HSE06 run on Ho₂CF₂ in P-3m1 (remark: 4f levels left out) finished: theoretical least direct gap = 2.13 eV
r2SCAN run on KLi2VO4 in I-42m finished: electrons per atom (filled shells, K 3p) = 6.0, band centre from the valence band top (filled shells, K 3p) = -10.57 eV, electrons per atom (filled shells, V 3d) = 3.0, band centre from the valence band top (filled shells, V 3d) = -2.60 eV, electrons per atom (filled shells, O 2p) = 5.0, band centre from the valence band top (filled shells, O 2p) = -1.50 eV
r2SCAN run on PtAg₁₅ in P-6m2 finished: nearest neighbours (Ag–Ag) = 2.87 Å, nearest neighbours (Pt–Ag) = 2.88 Å
r²SCAN+rVV10 shifted to the HSE06 gap run on K₂AgCuCl₄ in Imma finished: refractive index at long wavelengths = 1.71, electronic permittivity = 2.92, refractive index at 589 nm = 1.73, birefringence at long wavelengths = 0.079, birefringence at 589 nm = 0.082, Abbe number = 40